Simulation summary

## hydroxylated hexagonal La2O3(0001) (10.0 OH/nm²), reaction O-H* + SiMe3(NMe2) → O-SiMe3* + HNMe2 (SiMe3(NMe2) = (dimethylamino)trimethylsilane), 1.20 nm² cell
r²SCAN+rVV10 results
remark: not checked against measurements; the slab has a lower form; the surface has many forms, and lower ones may exist
ΔE_rxn (separated reactants → adsorbed products): -1.79 eV
reaction energy between isolated reactants and isolated products: -1.12 eV
energy cost of desorbing the volatile by-product: 0.67 eV